Task: estimate the PBEsol result for CuPS$_{3}$ (space group P4$_{2}$/mnm, No. 136) (3 GPa) (remark: doubtful: the result may have an error that comes from the set-up or the analysis).
Answer: electron effective mass 1.20 electron masses

Q: What does r2SCAN give for Hf6CuTe2 (space group P-62m)?
A: The volume is 21 Å³ per atom.

Task: estimate the PBEsol+DMFT result for InTiBr$_{6}$ (space group R$\bar{3}$, No. 148).
Answer: largest lasting moment of a d shell in the paramagnet 0.519 μB, largest instantaneous moment of a d shell 1.470 μB and mass enhancement of the quasiparticles 1.568

Task: estimate the HSE06 result for Cr$_{3}$MoNbC$_{2}$ (space group Cm, No. 8) (uniaxially strained by -2% along [001]).
Answer: volume 10 Å³ per atom